DFT results

compound, system, functional, remark, result
reaction Rh(acac)(cod)* + H* → Rh(cod)* + Hacac* on Rh(111), "Hacac: acetylacetone (enol), acac: acetylacetonate, cod: 1,5-cyclooctadiene", harmonic transition-state theory on optB88-vdW//rev-vdW-DF2, "the same calculation in rev-vdW-DF2 missed its lab check on barriers; the path may rise further; a lower path, on which other bonds change too, may exist; only an estimate, as no saddle converged", "common logarithm of the rate constant of the forward reaction in s⁻¹ per site, at 200 °C and unit coverages -1.1; common logarithm of the rate constant of the forward reaction in s⁻¹ per site, at 300 °C and unit coverages 1.7; common logarithm of the rate constant of the forward reaction in s⁻¹ per site, at 400 °C and unit coverages 3.7; log10(k_rev/s⁻¹) at 300 °C, per site at unit coverages 3.1"
reaction Mo(PF3)6* → Mo(PF3)5* + PF3* on Si-terminated tetragonal MoSi2(112) precovered with 15.7 Si per nm², simulation cell of 1.65 nm² in the surface plane, harmonic transition-state theory on r2SCAN+rVV10//rev-vdW-DF2, the same calculation in rev-vdW-DF2 missed its lab check on clean surfaces' barriers; the surface itself rearranges; the layer rearranges into a lower form than its reference; the search may have missed a lower arrangement of the layer; the layer is metastable, "log10 of the forward rate constant in s⁻¹ at 200 °C 1.8; log10 of the forward rate constant in s⁻¹ at 300 °C 3.8; log10 of the forward rate constant in s⁻¹ at 400 °C 5.2; log10(k_rev/s⁻¹) at 300 °C, per site at unit coverages -1.8; log10 of the fraction of gas-phase collisions with the surface that lead to reaction at 300 °C -5.0"
the reaction AlCl3I* → AlCl3* + I* on Al/Sc-terminated Al3Sc(111), -, harmonic transition-state theory on r2SCAN+rVV10//rev-vdW-DF2, the same calculation in rev-vdW-DF2 missed its lab check on barriers, "log10 of the forward rate constant in s⁻¹ at 200 °C 10.3; log10 of the forward rate constant in s⁻¹ at 300 °C 10.6; log10 of the forward rate constant in s⁻¹ at 400 °C 10.9; log10(k_rev/s⁻¹) at 300 °C, per site at unit coverages 4.0"
the reaction NH2NH* → NH2N* + H* on Cu(111), -, harmonic transition-state theory on r2SCAN+rVV10//rev-vdW-DF2, the same calculation in rev-vdW-DF2 missed its lab check on barriers, "log10 of the forward rate constant in s⁻¹ at 200 °C -0.4; log10 of the forward rate constant in s⁻¹ at 300 °C 2.2; log10 of the forward rate constant in s⁻¹ at 400 °C 4.1; log10(k_rev/s⁻¹) at 300 °C, per site at unit coverages 5.1"
surface reaction BH(ads) → B(ads) + H(ads) on Mo(321), -, harmonic transition-state theory on r2SCAN+rVV10//rev-vdW-DF2, the same calculation in rev-vdW-DF2 missed its lab check on barriers, "log10 of the forward rate constant in s⁻¹ at 200 °C 9.7; log10 of the forward rate constant in s⁻¹ at 300 °C 10.3; log10 of the forward rate constant in s⁻¹ at 400 °C 10.7; log10(k_rev/s⁻¹) at 300 °C, per site at unit coverages 9.2"
the reaction CH2N* → HCN* + H* on Ru(0001), -, harmonic transition-state theory on optB88-vdW//rev-vdW-DF2, the same calculation in rev-vdW-DF2 missed its lab check on barriers, "log10 of the forward rate constant in s⁻¹ at 200 °C 3.7; log10 of the forward rate constant in s⁻¹ at 300 °C 5.4; log10 of the forward rate constant in s⁻¹ at 400 °C 6.6; log10(k_rev/s⁻¹) at 300 °C, per site at unit coverages 5.9"
the reaction SiI2N(C(CH3)(NCH3))(CH3)* → SiIN(C(CH3)(NCH3))(CH3)* + I* on Sc/Si-terminated ScSi(010) (axes c < a < b), -, harmonic transition-state theory on r2SCAN+rVV10//rev-vdW-DF2, the same calculation in rev-vdW-DF2 missed its lab check on barriers; the program warned about an electronic state; the saddle is mainly another motion than the bond's breaking, "log10 of the forward rate constant in s⁻¹ at 200 °C 11.5; log10 of the forward rate constant in s⁻¹ at 300 °C 11.7; log10 of the forward rate constant in s⁻¹ at 400 °C 11.9; log10(k_rev/s⁻¹) at 300 °C, per site at unit coverages -6.1"
the reaction Cu(Me-amd)* → Cu(CH3NC(CH3)NCH2)* + H* on Al-terminated θ-CuAl2(001), "Me-amd: N,N'-dimethylacetamidinate", harmonic transition-state theory on RPBE//rev-vdW-DF2, the surface itself rearranges, "log10 of the forward rate constant in s⁻¹ at 200 °C -1.1; log10 of the forward rate constant in s⁻¹ at 300 °C 1.0; log10 of the forward rate constant in s⁻¹ at 400 °C 2.5; log10(k_rev/s⁻¹) at 300 °C, per site at unit coverages 2.2; log10 of the fraction of gas-phase collisions with the surface that lead to reaction at 300 °C 0.0"
the reaction Al(N(CH3)2)3Cl* → Al(N(CH3)2)3* + Cl* on Al-terminated γ-TiAl(110), -, harmonic transition-state theory on optB88-vdW//rev-vdW-DF2, the same calculation in rev-vdW-DF2 missed its lab check on barriers, "log10 of the forward rate constant in s⁻¹ at 200 °C 3.8; log10 of the forward rate constant in s⁻¹ at 300 °C 5.5; log10 of the forward rate constant in s⁻¹ at 400 °C 6.8; log10(k_rev/s⁻¹) at 300 °C, per site at unit coverages 5.6"
splitting of chemisorbed SiH₃Cl into adsorbed SiH₃ and a chlorine adatom on Si-terminated Mo₅Si₃(110), -, harmonic transition-state theory on optB88-vdW//rev-vdW-DF2, "the same calculation in rev-vdW-DF2 missed its lab check on barriers; a lower path, on which other bonds change too, may exist; it probably has a faster way to split", "log10 of the forward rate constant in s⁻¹ at 200 °C 1.5; log10 of the forward rate constant in s⁻¹ at 300 °C 3.4; log10 of the forward rate constant in s⁻¹ at 400 °C 4.8; log10(k_rev/s⁻¹) at 300 °C, per site at unit coverages -4.4; log10 of the fraction of gas-phase collisions with the surface that lead to reaction at 300 °C -2.8"
reaction Si(CH3)2(N(CH3)2)* → N(CH3)2* + Si(CH3)2* on W(110), -, harmonic transition-state theory on RPBE//rev-vdW-DF2, -, "log10 of the forward rate constant in s⁻¹ at 200 °C 7.6; log10 of the forward rate constant in s⁻¹ at 300 °C 8.7; log10 of the forward rate constant in s⁻¹ at 400 °C 9.4; log10(k_rev/s⁻¹) at 300 °C, per site at unit coverages 5.3"
decomposition of adsorbed Ni(CH₃N(CH₃)CHCH(CH₃)O) to an adsorbed Ni atom and adsorbed CH₃N(CH₃)CHCH(CH₃)O on the Si-terminated (111) surface of NiSi₂, -, harmonic transition-state theory on optB88-vdW//rev-vdW-DF2, the same calculation in rev-vdW-DF2 missed its lab check on barriers, "log10 of the forward rate constant in s⁻¹ at 200 °C 8.1; log10 of the forward rate constant in s⁻¹ at 300 °C 9.2; log10 of the forward rate constant in s⁻¹ at 400 °C 10.0; log10(k_rev/s⁻¹) at 300 °C, per site at unit coverages 10.4"
surface reaction CH₃CH₂C* → CH₃CHC* + H* on the Ni-terminated δ-Ni₂Si(100) surface (axes b < a < c), -, harmonic transition-state theory on r2SCAN+rVV10//rev-vdW-DF2, the same calculation in rev-vdW-DF2 missed its lab check on barriers, "log10 of the forward rate constant in s⁻¹ at 200 °C 9.9; log10 of the forward rate constant in s⁻¹ at 300 °C 10.5; log10 of the forward rate constant in s⁻¹ at 400 °C 11.0; log10(k_rev/s⁻¹) at 300 °C, per site at unit coverages 9.2"
elementary step AlH(CH₃)₂F* + RuF₄* → Ru(CH₃)F₄* + AlH(CH₃)F* on Al-terminated RuAl(100), -, harmonic transition-state theory on rev-vdW-DF2, "this method missed its lab check on barriers; the barrier may be too low, as DFT didn't follow the whole path", "common logarithm of the rate constant of the forward reaction in s⁻¹ per site, at 200 °C and unit coverages -2.8; common logarithm of the rate constant of the forward reaction in s⁻¹ per site, at 300 °C and unit coverages -0.1; common logarithm of the rate constant of the forward reaction in s⁻¹ per site, at 400 °C and unit coverages 1.8; log10(k_rev/s⁻¹) at 300 °C, per site at unit coverages 2.0"
*BHN(C(CH₃)(NCH₃))(CH₃) → *Me-amd + *BH over Ni(111), "Me-amd: N,N'-dimethylacetamidinate", harmonic transition-state theory on r2SCAN+rVV10//rev-vdW-DF2, the same calculation in rev-vdW-DF2 missed its lab check on barriers, "log10 of the forward rate constant in s⁻¹ at 200 °C 4.5; log10 of the forward rate constant in s⁻¹ at 300 °C 6.0; log10 of the forward rate constant in s⁻¹ at 400 °C 7.1; log10(k_rev/s⁻¹) at 300 °C, per site at unit coverages 8.8"
"H-transfer step from adsorbed CH₃CH₂OH to the Co(0001) surface, CH₃CH₂OH* → CH₂CH₂OH* + H*", -, harmonic transition-state theory on RPBE//rev-vdW-DF2, -, "log10 of the forward rate constant in s⁻¹ at 200 °C 0.8; log10 of the forward rate constant in s⁻¹ at 300 °C 2.7; log10 of the forward rate constant in s⁻¹ at 400 °C 4.1; log10(k_rev/s⁻¹) at 300 °C, per site at unit coverages 7.7; log10 of the fraction of gas-phase collisions with the surface that lead to reaction at 300 °C -14.5"
"Al(CH₃CH(CH₂)CH₃)2 → Al(CH₃CH(CH₂)CH₃) + CH₃CH(CH₂)CH₃ (all species adsorbed, NiAl(110), Al/Ni termination)", -, harmonic transition-state theory on r2SCAN+rVV10//rev-vdW-DF2, the same calculation in rev-vdW-DF2 missed its lab check on barriers; the saddle has no imaginary mode on a rigid slab, "log10 of the forward rate constant in s⁻¹ at 200 °C 7.7; log10 of the forward rate constant in s⁻¹ at 300 °C 8.4; log10 of the forward rate constant in s⁻¹ at 400 °C 8.9; log10(k_rev/s⁻¹) at 300 °C, per site at unit coverages 10.7"
reaction Ti(HI)N* → TiN* + HI* on N/Ti-terminated TiN(100), -, harmonic transition-state theory on RPBE//rev-vdW-DF2, -, "log10 of the forward rate constant in s⁻¹ at 200 °C 7.8; log10 of the forward rate constant in s⁻¹ at 300 °C 8.8; log10 of the forward rate constant in s⁻¹ at 400 °C 9.4; log10(k_rev/s⁻¹) at 300 °C, per site at unit coverages 13.0"
"surface reaction CH₃CHCH₂_ads → CH₃CHCH_ads + H_ads on CoAl(110), Al/Co termination", -, harmonic transition-state theory on RPBE//rev-vdW-DF2, -, "log10 of the forward rate constant in s⁻¹ at 200 °C 11.2; log10 of the forward rate constant in s⁻¹ at 300 °C 11.6; log10 of the forward rate constant in s⁻¹ at 400 °C 11.9; log10(k_rev/s⁻¹) at 300 °C, per site at unit coverages 8.3; log10 of the fraction of gas-phase collisions with the surface that lead to reaction at 300 °C -2.6"
"H-transfer step from adsorbed CH₂C to the Ir(211) surface, CH₂C* → CHC* + H*", -, harmonic transition-state theory on r2SCAN+rVV10//rev-vdW-DF2, the same calculation in rev-vdW-DF2 missed its lab check on barriers, "log10 of the forward rate constant in s⁻¹ at 200 °C 12.0; log10 of the forward rate constant in s⁻¹ at 300 °C 12.2; log10 of the forward rate constant in s⁻¹ at 400 °C 12.3; log10(k_rev/s⁻¹) at 300 °C, per site at unit coverages 4.5"
splitting of chemisorbed CH₂NH₂ into adsorbed CH₂NH and a hydrogen adatom on Si-terminated TaSi₂(101̄2), -, harmonic transition-state theory on RPBE//rev-vdW-DF2, -, log10 of the forward rate constant in s⁻¹ at 200 °C 1.1; log10 of the forward rate constant in s⁻¹ at 300 °C 3.2; log10 of the forward rate constant in s⁻¹ at 400 °C 4.7
bond scission of adsorbed Al(CH₃)₂ClF that gives Al(CH₃)ClF* and CH₃* on the Al-terminated (110) surface of Al₃Ta, -, harmonic transition-state theory on optB88-vdW//rev-vdW-DF2, the same calculation in rev-vdW-DF2 missed its lab check on barriers, "log10 of the forward rate constant in s⁻¹ at 200 °C 1.5; log10 of the forward rate constant in s⁻¹ at 300 °C 3.2; log10 of the forward rate constant in s⁻¹ at 400 °C 4.5; log10(k_rev/s⁻¹) at 300 °C, per site at unit coverages 1.9"
splitting of chemisorbed AlHCl₂ into adsorbed AlHCl and a chlorine adatom on Al-terminated Al₃Ti(110), -, harmonic transition-state theory on rev-vdW-DF2, this method missed its lab check on barriers, "log10 of the forward rate constant in s⁻¹ at 200 °C 9.4; log10 of the forward rate constant in s⁻¹ at 300 °C 10.0; log10 of the forward rate constant in s⁻¹ at 400 °C 10.4; log10(k_rev/s⁻¹) at 300 °C, per site at unit coverages 12.2; log10 of the fraction of gas-phase collisions with the surface that lead to reaction at 300 °C 0.0"
reaction SiBr3I* → SiBr2I* + Br* on Si-terminated ZrSi2(021) (axes c < a < b), -, harmonic transition-state theory on RPBE//rev-vdW-DF2, "the path may rise further; only an estimate, as no saddle converged; the reactant is unbound in this method, so this means little", log10 of the forward rate constant in s⁻¹ at 200 °C 11.1; log10 of the forward rate constant in s⁻¹ at 300 °C 11.3; log10 of the forward rate constant in s⁻¹ at 400 °C 11.4